We ran LAK on r²SCAN geometries on a Zn atom (bonded to 4 O; 2.51 Å from the defect) at an O vacancy holding one H (charge +1; as H on metal; the missing O was bonded to 1 In and 3 Zn; nearest metals Zn at 1.8 Å, In at 2.1 Å, Zn at 2.5 Å, Zn at 2.6 Å and Zn at 2.9 Å) in a-In-Zn-O (cation ratio In:Zn = 1:3) (remark: such values missed their lab check; a learned potential made the glass; the sign means little, as η is near 1) and found that its ⁶⁷Zn quadrupole coupling C_Q (eQV_zz/h) is 26.9 MHz.

When the recoil ejection of NH2 from the surface of AlN(0001) with 3/4 ML NH2 and 1/4 ML NH3 on the Al top layer (surface-normal impulse toward the vacuum on all of NH2, linked to the slab by 1 N–Al bond, its N located 0.57 Å below the uppermost atom, 1.00 nm² cell at 0 K) is calculated with r²SCAN molecular dynamics (remark: not checked against measurements), the estimated asymptotic outward kinetic energy of NH2 for an initial recoil energy of 5.31 eV is 0.00 eV and the estimated asymptotic outward kinetic energy of NH2 for an initial recoil energy of 6.655 eV is 1.70 eV.

When vacancies created by randomly removing Al atoms in intermetallic Al2Sc (space group No. 227) (c = 5.9/100 per lattice site, or 9% relative to Al sites only, static ions, directional average) is calculated with PBEsol + Kubo-Greenwood, the residual resistivity ρ0 is 79.9 micro-ohm cm and the ratio of residual resistivity ρ0 to defect content is 14 μΩ cm per % of sites.

We ran rev-vdW-DF2 on the band of the In-O stretch of O bonded to In and Mo (one mode per cell) at the reacting site after the step MoO2Cl2 → MoO2Cl* + Cl* on bare InP(110) surface (in-plane cell area of 1.5 nm²) (remark: not checked against measurements; the product may have lower forms) and found that its per-cell infrared absorption intensity for light polarized normal to the surface is 0.0 km/mol.

We ran rev-vdW-DF2 on the band of the antisymmetric Mo-C stretch of C bonded to Mo and O (3 modes per cell) at the reacting site after the step Mo(CO)6 → Mo(CO)5* + CO* on bare (111)-oriented Al (in-plane cell area of 1.1 nm²) (remark: not checked against measurements; the product may have lower forms) and found that its per-cell infrared absorption intensity for light polarized normal to the surface is 0.0 km/mol.

When an ordered monolayer of the aminosilane C10H16F9NSi (O-H* + R-SiMe2(NMe2) → O-SiMe2R* + HNMe2, R = 1H,1H,2H,2H-perfluorohexyl) on hydroxylated α-Al2O3(0001) surface with 15.3 bridging OH groups per nm² (2-molecule cell, 3.41 molecules/nm²) is calculated with rev-vdW-DF2, the tail gauche bond count is 0 per cell, the ⟨N_bonds⟩ (molecule–surface) is 1 per molecule and the mean bond length between adsorbate Si and surface O is 1.67 Å.

When Mg on Si's site next to interstitial O in 4H-SiC (space group P63mc) (in its lowest form at each charge) is calculated with DD-r²SCAN (remark: not checked against measurements), the relaxation volume for q = -1, EF at the VBM is 16.7 Å³, the relaxation volume in charge state -1 with the Fermi level at the conduction band minimum is 16.2 Å³, the dΔE_f/dε for (001) in-plane biaxial strain (positive in tension), q = -1, εF = 0 at the VBM is -321 meV/%, the rate of change of the formation energy with uniaxial-stress tensile strain along [100], q = -1, Fermi energy at the valence band edge, lowest value over orientations is -145 meV/% and the formation energy change per unit tensile strain under [100] uniaxial stress, highest value over orientations, q = -1, EF at the valence band maximum is -94 meV/%.

We ran r²SCAN+rVV10 on a single Pt adatom at an A step (with a square microfacet) of Ru(0001) (remark: this method missed its lab check on barriers; the slab's magnetism may be an artefact) and found that its diffusion barrier for hops on the terrace above the step is 0.326 eV, its step-edge diffusion barrier (hopping along the step's foot) is 0.793 eV, its step-down diffusion barrier via the hopping mechanism, relative to the upper-edge site is 0.672 eV, its Schwoebel barrier for hopping over the step edge (descent saddle less terrace saddle) is 0.268 eV, its step-edge exchange barrier for downward transport, referenced to the adatom at the upper edge is 0.697 eV and its EES (exchange), descent saddle relative to terrace saddle is 0.293 eV.

When vanadium incorporated on the La sublattice in A-lanthanum sesquioxide (charge +1, spin 1/2, about Cs symmetry, nucleus: La with 7 O at 2.33 to 2.72 Å, 3.4 Å from the atom with the most spin, mean of 2 alike) is calculated with DD-PBE0 on HSE06 geometries (remark: hardly checked against measurements for such a metal; the isotropic part lacks core polarization), the ¹³⁹La isotropic hyperfine coupling constant is 4.94 MHz and the lanthanum-139 axial hyperfine parameter b (with A∥ = a + 2b) is 0.29 MHz.

When La interstitial in a-Ta50Si20N30 (initially placed in the largest voids and relaxed, averaged over sites) is calculated with PBEsol on r²SCAN geometries (remark: not checked against measurements; a learned potential made the glass; an estimate, as the glass settled further at some sites), the solution energy referenced to bulk La is 0.60 eV.

We ran rev-vdW-DF2 on an ordered monolayer of the carboxylic acid C9H18O2 (R-COOH → RCOO* + H*, R = octyl, H* on a surface anion) on bare rutile TiO2(110) (5.23 molecules per nm², 2 per cell) (remark: this kind of calculation missed its lab check; sensitive to the slab's thickness; not every molecule is bonded to the surface; protons moved, so the layer isn't quite the equation's product) and found that its film thickness from the topmost atom of the uncoated substrate to the topmost atom of the monolayer, ignoring hydrogen is 11.3 Å.

We ran RPBE on r²SCAN geometries on Cd migration by the vacancy mechanism in ZrN (space group Fm-3m) (on N's site, paired with a vacancy of N, rich limits set by the pure elements or spontaneous vacancies, ignoring other compounds) (remark: the same calculation in r2SCAN missed its lab check; diffusion in real samples may be far faster) and found that its Ea for diffusion, equilibrium cv, Zr-rich is 2.94 eV and its Ea for diffusion, equilibrium cv, N-rich is 4.91 eV.